{"formula": "corundum (aluminium oxide)", "case": "Ru at an interstitial site (Ruᵢ), charge +1, spin 1/2, about Ci symmetry, nucleus: O with 4 Al at 1.86 to 2.06 Å and 1 Ru at 2.23 Å, 2.23 Å from the atom with the most spin, mean of 2 alike", "xc": "HSE06", "remark": "the sign means little, as η is near 1", "¹⁷O C_Q [MHz]": 1.49, "EFG asymmetry (V_xx − V_yy)/V_zz": 0.92}
{"formula": "monoclinic zirconium oxide", "case": "substitutional Ru impurity at the Zr site (Ru_Zr), charge -3, spin 1/2, about C1 symmetry, nucleus: O with 1 Ru at 2.06 Å and 3 Zr at 2.10 to 2.22 Å, 2.06 Å from the atom with the most spin", "xc": "r²SCAN on HSE06 geometries", "remark": "this charge is never the stable one", "¹⁷O C_Q [MHz]": -2.54, "atomic spin population (Voronoi partitioning) [electrons]": 0.042}
{"formula": "periclase (magnesia)", "case": "Sc–Sc defect pair (Sc_Mg–Sc_Mg), charge +1, spin 1/2, about D2h symmetry, nucleus: O with 4 Mg at 2.06 to 2.16 Å and 2 Sc at 2.15 to 2.16 Å, 2.15 Å from the atom with the most spin, mean of 2 alike", "xc": "HSE06", "remark": "the sign means little, as η is near 1", "¹⁷O C_Q [MHz]": -0.98, "EFG asymmetry (V_xx − V_yy)/V_zz": 0.98}
{"formula": "monoclinic hafnium dioxide", "case": "Ti–Ba defect pair (Ti_Hf–Ba_Hf), charge -3, spin 1/2, about C1 symmetry, nucleus: O with 3 Hf at 2.13 to 2.23 Å and 1 Ti at 2.24 Å, 2.24 Å from the atom with the most spin", "xc": "r²SCAN on HSE06 geometries", "¹⁷O C_Q [MHz]": -0.39, "atomic spin population (Voronoi partitioning) [electrons]": 0.018}